Within r2SCAN, Na4MgIn3 (space group P-4m2) is found to have an electric field gradient (EFG) Vzz at magnesium nuclei of -0.36 ×10²¹ V/m², a η of the EFG at Mg of 0.00, an unsigned quadrupole coupling constant (QCC) of Mg of 1.75 MHz and a highest nuclear quadrupole resonance frequency of magnesium of 0.524 MHz.
Within r2SCAN, SrCu2Au10 (space group Fmmm) is found to have a volume-normalized absorption cross section of a small nanosphere in water (400–700 nm) of 27 μm²/μm³ and a volume-normalized absorption cross section of a small nanosphere in water (700–1350 nm) of 3.2 μm²/μm³.
Within r2SCAN, K2CdPu3O12 (space group P2/c) is found to have a DOS effective mass md* of the conduction band of 6.2 m_0, an effective density of states in the conduction band at room temperature of 3.9e+20 cm^-3, a gap to the next-higher conduction band in the same spin channel of 0.00 eV, an exchange splitting between the conduction band minima of the two spin channels of 0.19 eV, a hole effective mass of 46 m_0 and a density of states effective mass of holes of 13 m_0.
Within r2SCAN, V3Al (space group P4/mmm) is found to have a 3d-projected local density of states at the Fermi level per eV per vanadium atom of 0.46 and a 3p-projected local density of states at the Fermi level per eV per aluminum atom of 0.051.